DFT results

formula & system & method & remark & log10 of the net rate per site in s⁻¹, ignoring competing reactions (150 °C) & log10 of the net rate per site in s⁻¹, ignoring competing reactions (250 °C) & log10 of the net rate per site in s⁻¹, ignoring competing reactions (350 °C) \\
\hline
amorphous HfO$_{2}$ with 6.7 OH/nm² & reaction [C7H17NO2Si]H* + Hf(NMe2)4 → [C7H17NO2Si]Hf(NMe2)3* + HNMe2 (Hf(NMe2)4 = tetrakis(dimethylamido)hafnium) at a full inhibitor layer of (3-aminopropyl)triethoxysilane (bound by APTES + H* → SiC7H18NO2* + C2H6O; 1.7 per nm²), less one molecule per cell,, 1.19 nm² periodic slab, gas held at 10 Pa & transition-state theory on rev-vdW-DF2//r2SCAN+rVV10 & not checked against measurements; one patch of a glass that a learned potential made; the reference layer relaxed to a lower form; with estimated vibrations & -11.0 & -10.0 & -9.2 \\